Calculated properties

When Hf_Ta (12-fold site) in Ta3B2 (P4/mbm) (site fraction 1/24) is calculated with r2SCAN meta-GGA (remark: doubtful: the average over energy may be far from the value at the Fermi level itself, and can even change the other way), the density of electronic states g(E) within roughly 0.4 eV on either side of the Fermi level is 0.287 states/eV per atom.
We ran r2SCAN meta-GGA on V2PtNi8 (C2/m) and found that its density of electronic states g(E) within roughly 0.4 eV on either side of the Fermi level is 1.105 states/eV per atom.
We ran N12 on YScCu (I4mm) and found that its density of electronic states g(E) within roughly 0.4 eV on either side of the Fermi level is 1.208 states/eV per atom.
When a neutral Bi vacancy in PtPdAuBi (F-43m) (32-atom cell) is calculated with DFT-LDA (remark: doubtful), the density of electronic states g(E) within roughly 0.4 eV on either side of the Fermi level is 0.474 states/eV per atom.